DFT results

With DFT (r2SCAN), we obtain for a Ga atom (bonded to 4 O; 3.57 Å from the defect) at interstitial H (charge -1; as H on metal; nearest metals Ga at 1.5 Å, Ga at 2.5 Å, Ga at 3.0 Å, Ga at 3.1 Å and Ga at 3.3 Å) in amorphous In-Ga oxide (In:Ga = 1:2) (remark: such values missed their lab check; a learned potential made the glass; usually not the lowest form at this charge) a C_Q(⁷¹Ga) of -15.8 MHz and an EFG tensor asymmetry of 0.17.

Calculations on a Ga atom (bonded to 4 O; 1.98 Å from the defect) at an O vacancy (charge +2; the missing O was bonded to 3 Ga; nearest metals Ga at 2.0 Å, Ga at 2.2 Å, Ga at 2.3 Å, Ga at 3.2 Å and In at 3.5 Å) in amorphous In-Ga-O with In:Ga = 1:1 with LAK on r²SCAN geometries (remark: such values missed their lab check; a learned potential made the glass) yield a C_Q(⁷¹Ga) of 29.4 MHz.